At the PBE+D3(BJ) level, a sheet of HfZrS4 (space group P2/m) (3 layers) (remark: doubtful) shows a conduction-band effective mass of 0.43 m0.
At the revPBE level, the (110) surface plane of Cu-Zn compound Cu4Zn (space group I4/m, tetragonal) (4.1 Å slab) shows a mean density of states in a window of roughly ±0.2 eV centred on E_F of 0.302 states/eV per atom.